Simulation summary

La3Y2Si2O12 (C2/m) / DFT (PBEsol) / polycrystalline shear wave velocity: 3.361 km s⁻¹ / Debye temperature from elastic constants: 474.1 K
Ir3PtRh4 (R-3m) / DFT (PBEsol) / polycrystalline shear wave velocity: 3.291 km s⁻¹ / Debye temperature from elastic constants: 452.9 K
Mg3Zn3S2Te2Se2 (Cm) / DFT (PBEsol) / polycrystalline shear wave velocity: 2.155 km s⁻¹ / Debye temperature from elastic constants: 246.4 K
ordered Cd0.5Zn0.5Se0.25S0.75 (C2) / DFT-LDA / polycrystalline shear wave velocity: 2.258 km s⁻¹ / Debye temperature from elastic constants: 269.1 K
CsRbLiAlH6 (P3m1) / PET-MAD-S 1.6 (machine-learned potential) / polycrystalline shear wave velocity: 2.080 km s⁻¹ / Debye temperature from elastic constants: 274.6 K
Cs3H2F (Immm) / DFT (PBEsol) / polycrystalline shear wave velocity: 1.459 km s⁻¹ / Debye temperature from elastic constants: 157.1 K
ordered NaInTe0.5Se1.5 (C2) / DFT (PBEsol) / polycrystalline shear wave velocity: 1.221 km s⁻¹ / Debye temperature from elastic constants: 129.7 K
Ti3Os (Immm) / DFT (PBEsol) / polycrystalline shear wave velocity: 3.085 km s⁻¹ / Debye temperature from elastic constants: 412.1 K